## gas-phase dissociation W(CO)4(CNMe)⁻ → W(CO)4 + CNMe⁻ (as loosely held pieces), CNMe: methyl isocyanide
ωB97M-V//ωB97X-D3(BJ) results
remark: not checked against measurements
reaction energy for dissociation at 0 K: 3.87 eV

## the gas-phase dissociative electron attachment e⁻ + YCp3 → YCp2 + Cp⁻
PBE0-D3(BJ)//ωB97X-D3(BJ) results
remark: not checked against measurements
reaction threshold energy from thermochemistry at 0 K: 2.21 eV

## Ag (Fm3̄m), in shear on (110) along [1-10], other stresses relaxed
r2SCAN meta-GGA results
small-strain shear modulus: 14.3 GPa

## amorphous In-Ga oxide (In:Ga = 1:5), Ga atom (bonded to 4 O at 1.80 to 1.91 Å), defect-free, quenched sample 2
r2SCAN with semicore states results
remark: such values missed their lab check; a learned potential made the glass
⁷¹Ga QCC (C_Q): 17.3 MHz

## (Mg, Ta) co-doped rutile TiO₂ with 1 Mg and 2 Ta on Ti sites in 8 formula units, lowest arrangement found, stress-free, space group Imm2, the ideal rutile cell's axes a ≤ b, single domain at 0 K and fixed strain
DFT-LDA results
remark: the same calculation in r2SCAN+rVV10 missed its lab check; functionals disagree on how polar it is; the cell is polar, so this may be a frozen ferroelectric's response; undoped rutile TiO2 comes out much too soft
mean static dielectric constant ε0: 239
static k-value in the a direction: 288
static permittivity in the b direction: 288
static permittivity εc: 141

## the reaction AlH2(N(CH3)2)* → AlH(N(CH3)2)* + H* on Al-terminated RuAl(100)
rev-vdW-DF2 results
remark: this method missed its lab check
transition-state energy relative to the adsorbed reactant: 0.88 eV
ETS − E(gas-phase reactant): -1.83 eV

## adsorbed OH on the Si₀.₅Ge₀.₅(100)-2×1 surface with singly H-terminated dimers (one H per dimer atom), coverage 0.82 per nm², intact
r2SCAN+rVV10 results
remark: one random arrangement of the alloy; a bond of the surface opens
shortest O-Si bond length between adsorbate and surface: 1.65 angstrom
largest Δr(O–H) upon adsorption: -0.010 angstrom

## rock-salt MgO, chromium substitutional on magnesium, charge +1, 3 unpaired electrons, no free-carrier scattering, 1e20 defects/cm³
r2SCAN + T-matrix and Boltzmann transport results
remark: this method missed its lab check on dopants that give free carriers; the defect's scattering is probably a little low; leaves out scattering by the defect's spin or reorientation
average phonon-defect scattering rate at 2 THz due to force-constant changes only: 0.012 ns⁻¹
average phonon-defect scattering rate at 3 THz due to force-constant changes only: 0.061 ns⁻¹
average phonon-defect scattering rate at 4 THz due to force-constant changes only: 0.22 ns⁻¹
average phonon-defect scattering rate at 6 THz due to force-constant changes only: 2.6 ns⁻¹
average phonon-defect scattering rate at 8 THz due to force-constant changes only: 22 ns⁻¹
average phonon-defect scattering rate at 12 THz due to force-constant changes only: 76 ns⁻¹

## bixbyite In₂O₃ (Ia3̄), complex formed by hydrogen in an interstitial position and a vacant indium site, charge -1, spin 1/2, on the In site with 6 O at a mean 2.19 Å, about C1 symmetry, nucleus: H with 1 O at 0.98 Å, part of the defect, 3.6 Å from the atom with the most spin
HSE06 hybrid DFT results
remark: this charge is never the stable one
¹H HFC Axx (principal value of smallest magnitude): -1.46 MHz
¹H A-tensor principal component of second-largest magnitude: -1.79 MHz
¹H A-tensor principal component of greatest magnitude: 3.33 MHz

## gas-phase reaction SbCl2 → SbCl + Cl
PBE0-D3(BJ) results
r(Sb-Cl), leaving ligand, reactant geometry: 2.337 angstrom
total Wiberg-Mayer bond order to the dissociating ligand: 0.94
relaxed bond stiffness (inverse compliance) of the bond being cleaved: 220 N/m
sum of Bader atomic charges over the leaving ligand in the reactant: -0.54 e
electronic bond dissociation energy without fragment relaxation: 326 kJ mol⁻¹

## alpha-SnO (P4/nmm), hafnium substitutional on tin, with the pure elements as reservoirs
rev-vdW-DF2 with HSE06 band edges results
remark: an unsure finite-size correction; not checked against measurements
formation energy with the Fermi level at midgap: -2.08 eV
favoured charge state with the Fermi energy at the middle of the band gap: 1 e

## Co(CO)3(NO) adsorbed on Si(100)-(2×1), with one H on each dimer atom, coverage 0.85 per nm², intact
r2SCAN+rVV10 results
remark: at best metastable, as a reacted form is lower in r2SCAN+rVV10
shortest nonbonded Co···H distance between adsorbate Co and surface H: 3.22 angstrom

## pristine copper (111) substrate, surface Cu atom (bonded to 9 Cu, and to O of the adsorbate; 0.1 Å above the adsorbate-free surface's top heavy atom) beside intact adsorbed H2O2, coverage 1.14 per nm²
r2SCAN ΔSCF on r2SCAN+rVV10 geometries results
remark: at best metastable, as a reacted form is lower
Fermi-referenced Cu 2p3/2 XPS binding energy calibrated to a single measured peak: 932.45 eV
Cu 2p3/2 chemical shift referenced to the substrate's own Cu 2p3/2 line: -0.35 eV
Cu 2p3/2 BE shift from the substrate line (initial-state part only): -0.34 eV
relaxation contribution to the Cu 2p3/2 chemical shift with respect to the substrate peak: -0.01 eV

## *SiClF₂ → *SiClF + *F on NbSi₂(101̄2) (Si-terminated)
rev-vdW-DF2 results
remark: not checked against measurements
ΔrE for separately adsorbed species: 0.26 eV

## rupture of the silicon–oxygen bond of the low-k organosilicate model compound Si(CH₃)₃-OSiH₃ by NH₃ in an aqueous medium, 3 further explicit waters, etchant at 1 mol/L, associative path
ωB97M-V/C-PCM//B3LYP-D4 results
remark: this method missed its lab check
Gibbs free energy of association of the separated reactants into the reactant complex at 25 °C: 38.7 kJ mol⁻¹
ΔG of the adduct intermediate with respect to the separate reactants at 25 °C: 79.7 kJ mol⁻¹
Gibbs energy at 25 °C of the second transition state, where the silicon–oxygen bond breaks, referenced to infinitely separated reactants: 124.2 kJ mol⁻¹
G_rel of the product complex (25 °C, reference: infinitely separated reactants): 92.4 kJ mol⁻¹

## N at the coincidence interface of Ru(0001) with Si-terminated 3C-SiC(111), one solute atom per 0.76 nm², matched at 4:3 surface cells, rotated by 30°, SiC strained by 1.4% and 1.4%
r2SCAN meta-GGA results
remark: not checked against measurements; an idealized interface, with no sites tried inside the SiC
free-surface segregation energy (interstitial, bulk Ru reference, solute on the Ru fracture face, negative = binding): -3.10 eV

## amorphous oxide of In and Ga in the atomic ratio 3:1, In atom (bonded to 5 O; 2.78 Å from the defect) at interstitial H (charge -1; as a hydroxyl; nearest metals In at 2.6 Å, Ga at 2.6 Å, In at 2.8 Å, In at 2.8 Å and In at 3.1 Å)
HSE06 on r2SCAN geometries results
remark: such values missed their lab check, which had only other elements; a learned potential made the glass; it may ionize in a larger cell; metals trap two of the electrons, and in HSE06 such forms are almost never as stable as charge +1; includes a lasting rearrangement of the glass; the sign means little, as η is near 1
quadrupole coupling constant C_Q of ¹¹⁵In: -150 MHz

## a-Al₂O₃ with a surface OH coverage of 7.2 per nm², reaction O-[C5H15N2Si]* + MoO2Cl2 → O-MoOCl2(O[C5H15N2Si])* at a full inhibitor layer of tris(dimethylamino)(methyl)silane (bound by SiMe(NMe2)3 + H* → SiC5H15N2* + C2H7N; 1.8 per nm²), 1.11 nm² cell
r2SCAN+rVV10 results
remark: one patch of a glass that a learned potential made; other bonds change too; the slab has a lower form
shorter reacting Si-O distance at the transition state: 1.76 angstrom
TS Si···O distance, longer reacting contact: 1.94 angstrom
interatomic distance between the reacting molybdenum and oxygen atoms at the transition state: 2.01 angstrom

## bare CoSi2(111), ending in a Si-Co-Si trilayer, intact adsorbed HI, coverage 0.91 per nm²
r2SCAN on r2SCAN+rVV10 geometries results
remark: at best metastable, as a reacted form is lower
WF after adsorption: 4.63 eV

## reaction MoCp2Cl* + Al(CH3)3Cl* → Mo(CH3)Cp2Cl* + Al(CH3)2Cl* on Mo(110)
optB88-vdW//rev-vdW-DF2 results
remark: this method puts whole depositions too far uphill; a pose with a barely broken bond is lower
ΔrE for separately adsorbed species: -0.76 eV

## Zr(NMe2)4 adsorbed on TiN(111), with a full layer of O in the places of the next N, and H on one O in three, coverage 0.62 per nm², intact
r2SCAN+rVV10 results
remark: an idealized termination; at best metastable, as a reacted form is lower in r2SCAN+rVV10
shortest nonbonded H···Ti distance between adsorbate H and surface Ti: 3.23 angstrom
largest Δr(Zr–N) upon adsorption: 0.019 angstrom
largest Δr(C–H) upon adsorption: 0.011 angstrom

## ZrO₂ in space group Pca2₁ (No. 29), (111) film at -3% biaxial strain, uniform polarization reversal through the tetragonal structure
r2SCAN+rVV10 results
remark: not checked against measurements; the path passes a structure below both polar states; the tetragonal structure is distorted
ferroelectric switching barrier: 23.6 meV per formula unit

## tetragonal P42/nmc Hf₀.₅Zr₀.₅O₂, clamped to the polar phase's (111) plane at -3% biaxial strain, in its own lowest orientation, one quasi-random Hf16Zr16O64 cell
r2SCAN meta-GGA results
remark: the same calculation in r2SCAN+rVV10 missed its lab check; the tetragonal cell is distorted, and is tetragonal only on average
energy above the polar Pca2_1 film: -33.0 meV per formula unit

## 4H-SiC (P6₃mc), complex formed by oxygen in an interstitial position and a phosphorus substitutional on carbon, 4H polytype, charge -1, Cs symmetry
HSE06 at r2SCAN's lattice results
remark: the structure may be metastable in r2SCAN
minimum O-Si bond distance at the defect site: 1.645 angstrom

## amorphous SiO2 with 4.1 OH per nm², surface O atom (bonded to H and Si, and to Mg of the adsorbate; 0.4 Å below the adsorbate-free surface's top heavy atom) beside the adsorbed product of the step O-H* + O-Mg(C5H5)* → (O)2Mg* + CpH (earlier: MgCp2 binds at O-H and loses Cp as CpH), coverage 0.69 per nm²
r2SCAN ΔSCF on r2SCAN+rVV10 geometries results
remark: its lab check passed, but had no case like this; one small patch, and a learned potential made the glass; the surface is metastable, as it has a lower form; the product may have lower forms
O 1s core-level binding energy (CLBE, from the surface's pre-adsorption vacuum level, aligned to one measured peak): 540.55 eV
O 1s chemical shift referenced to the substrate's own O 1s line: 2.34 eV
O 1s BE shift from the substrate line (initial-state part only): 1.72 eV
relaxation contribution to the O 1s chemical shift with respect to the substrate peak: 0.62 eV

## O on N's site in a stack of amorphous HfO₂ between TiN(001) electrodes, 4.2 Å inside the electrode from interface 1, at a site bonded to 6 Ti, 8.6×10¹³ per cm²
LAK results
remark: one site in one model; not checked against measurements
E_f(EF,electrode) relative to molecular O₂ and molecular N₂: -1.73 eV

## wurtzite Al₀.₆₇Sc₀.₃₃N co-doped with Ca (2.08% of cation sites) and Si (2.08% of cation sites), stress-free, one quasi-random Al30Sc16SiCaN48 cell
r2SCAN+rVV10 results
remark: not checked against measurements
a-axis length: 3.271 angstrom
lattice constant c: 5.007 angstrom

## cubic GaAs, complex formed by hydrogen in an interstitial position and a vacant arsenic site, charge +1, spin 1/2, about Cs symmetry, nucleus: Ga with 3 As at 2.46 to 2.48 Å and 1 H at 2.79 Å, with the most spin
PBEsol on HSE06 geometries results
remark: this charge is never the stable one; the isotropic part lacks core polarization
isotropic hyperfine parameter a(⁶⁹Ga): 1153 MHz
dipolar hyperfine coupling T(⁶⁹Ga) (A∥ = A_iso + 2T): 54.1 MHz

## gas-phase dissociative ionization e⁻ + Ti(NMe2)2 → Ti(NMe2) + NMe2⁺ + 2 e⁻
B2GP-PLYP-D3(BJ)//ωB97X-D3(BJ) results
remark: not checked against measurements; a ground state's spin is unsure; the ion is taken intact, though it has a lower isomer
reaction threshold energy from thermochemistry at 0 K: 12.43 eV

## Ni(CO) adsorbed on Ni-terminated δ-Ni2Si(100) (axes b < a < c)
rev-vdW-DF2 results
total net Bader charge summed over the adsorbate atoms: -0.13 e
work function change upon adsorption at one adsorbate per 1.05 nm²: 0.19 eV
highest harmonic wavenumber of the adsorbate: 2024 cm^-1

## monoclinic HfO2 (P21/c), Ca on Hf's site, in its lowest form at each charge
HSE06 hybrid DFT results
remark: a doubtful state; not checked against measurements
formation energy relative to the unstrained crystal at -1.5% hydrostatic volume strain, defect charge 0: 118 meV
formation energy relative to the unstrained crystal at +1.5% hydrostatic volume strain, defect charge 0: -115 meV
E_form(ε_biax = -2%) − E_form(ε_biax = 0), (001) plane, q = 0: 280 meV
E_form(ε_biax = +2%) − E_form(ε_biax = 0), (001) plane, q = 0: -318 meV
formation energy relative to the unstrained crystal at -1% strain under [100] uniaxial stress, defect charge 0: 54 meV
formation energy relative to the unstrained crystal at +1% strain under [100] uniaxial stress, defect charge 0: -63 meV

## gas-phase dissociative electron attachment e⁻ + SnEt2Cl → SnEt2 + Cl⁻
ωB97M-V//ωB97X-D3(BJ) results
remark: not checked against measurements
reaction threshold energy from thermochemistry at 0 K: -0.49 eV